Simulation summary

compound  symmetry  system  theory  theoretical bandgap [eV]
VB3  R-3m  (11-20) surface, 4.4 Å film  HSEsol  0.0